crystal & symmetry & system & experiment & functional & result \\
\hline
orthorhombic Rh₅Ti & Cmmm, no. 65 & - & - & HSE06 & ΔE_f -0.53 eV atom⁻¹ \\
SrCaTi2N4 & P4mm & - & - & SevenNet-l3i5 (machine-learned potential) & second-order elastic constant C11 151.5 GPa; second-order elastic constant C12 159.2 GPa; second-order elastic constant C13 65.67 GPa; second-order elastic constant C33 176.7 GPa; second-order elastic constant C44 44.57 GPa \\
cubic Co₂InTi & Fm3̄m, no. 225 & lattice parameters set to HfCo₂In values & - & OFR2 & near-Fermi-level density of states (DOS, window half-width ≈ 0.2 eV) 0.454 states/eV per atom; average v_F 3.668 10⁵ m/s; spin polarisation in the vicinity of the Fermi level 50.18 %; maximum spin magnetic moment on a single atom 0.846 Bohr magnetons \\
Nb2AuC & P63/mmc & - & - & PBEsol & ΔE_f -0.48 eV atom⁻¹ \\
trigonal AsGa₂Sb & P3m1, no. 156 & uniaxial strain ε = +1.2% along [112̄0] & - & MACE-MPA-0 (machine-learned potential) & lowest zone-center optical phonon frequency (negative if imaginary) 38.39 cm^-1 \\
HgO & Pm-3n & - & HgO (montroydite, Pnma): band gap 1.9 eV & r2SCAN & calculated energy band gap 0.00 eV \\
orthorhombic BaS₄Sr₃ & Cmmm, no. 65 & - & - & LDA & calculated energy band gap 2.17 eV \\
rhombohedral CdTe₄Zn₃ & R3m, no. 160 & - & - & PBEsol & lowest zone-center optical phonon frequency (negative if imaginary) 27.77 cm^-1; orientation-averaged phonon thermal conductivity at 300 K 6.244 W m⁻¹ K⁻¹; κ_L perpendicular to c at 300 K 6.790 W m⁻¹ K⁻¹; c-axis lattice thermal conductivity at 300 K 5.152 W m⁻¹ K⁻¹; direction-averaged lattice contribution to the thermal conductivity at 300 K with every element isotopically pure 6.407 W m⁻¹ K⁻¹ \\